First-principles data

Task: estimate the r²SCAN+D4 result for iridium ditelluride (P-3m1, #164).
Answer: bulk modulus 62 GPa
When IrTe2 (P-3m1) is measured, the bulk modulus is 132 GPa.

Q: What does r²SCAN+U give for Cu3O8Ta2 (P-1, #2)?
A: The density is 7.54 g/cm³ and the energy above competing phases is 23 meV/atom.